crystal & symmetry & case & method & result \\
\hline
Na2Li4Mg10O13 & R-3m & - & r2SCAN+rVV10 & formation energy -2.6 eV/atom \\
Mn2Fe2BSb2 & I4/m & - & r²SCAN & shear modulus 51 GPa; Young's modulus 128 GPa \\
BHS & R3m & - & r2SCAN+rVV10 & net magnetic moment 0.0 μB/atom \\
TiWC$_2$ & P6$_3$/mmc & - & r²SCAN & bulk modulus 331 GPa \\
RbAgCuTaS$_4$ & Ama2 & - & HSE06 & calculated least direct gap 3.02 eV; calculated band gap with spin-orbit coupling 3.00 eV \\
CdAl$_4$As$_2$S$_4$ & C222 & - & r2SCAN+rVV10 & bulk modulus 52 GPa \\
Cs2In2SiSe6 & I4/mcm & (100) surface & r2SCAN+rVV10 & ionization energy 5.8 eV \\
KBa3SiS3 & Pban & (001) surface & r²SCAN & surface energy 0.2 J/m2 \\